Ti2IrGa3 [P6_3/mmc] by r²SCAN -> magnetization M 0.00 μB per atom
Cs4InI5 [R-3m] by r²SCAN+rVV10 -> atomic volume 44.6 A^3/atom
YRe2 [P63/mmc], no spin by r²SCAN -> D_calc 13.75 g/cm^3, cohesion energy 6.63 eV per atom, total DOS at the Fermi energy 0.71 per eV per atom
tetragonal SrMoO4 by r²SCAN -> electronic dielectric permittivity ε_el (r2SCAN meta-GGA) 3.51
CsNaAu2 [Pnma] by r²SCAN -> D_calc 7.09 g/cm^3, formation energy with respect to competing phases 33 meV atom⁻¹, cohesion energy 2.48 eV per atom
LaCdAsO [P4/nmm] by r²SCAN+rVV10 -> D_calc 6.95 g/cm^3, cohesion energy 4.91 eV per atom
Sr2GaSbO6 [I4/m] by HSE06 -> n-type Fermi surface complexity factor N_v*K* from HSE06 1, minimum eigenvalue of the electron effective mass tensor at the HSE06 level 0.27 m_0, m_e* (HSE06, heaviest direction) 0.30 m_0, assured electron complexity factor (HSE06) 1, assured electron DOS mass m_de calculated with the HSE06 hybrid functional 0.29 m_0, smallest HSE06 direct gap between the first and second conduction bands near the band edge (up to 5 eV) 4.01 eV
Ba2Ir3O9 [I23], (310) face by r²SCAN -> E_surf 1.13 J m⁻²
Ho5Sb3 [P63/mcm] by r²SCAN -> atomic volume 26.8 A^3/atom
Ti4GeSi7 [P-1], (223) face by r²SCAN+rVV10 -> work function Φ 4.53 eV
Cs3LaI6 [P4_2/m] by r²SCAN -> atomic volume 50.7 A^3/atom
YTa3N6 [P2_1/m], fluorine interstitial defect (F_i) by r²SCAN -> excess volume of the cell with one added F atom over the pristine cell 14.8 Å3, change in the cell's net magnetic moment due to a single fluorine interstitial 0.00 μ_B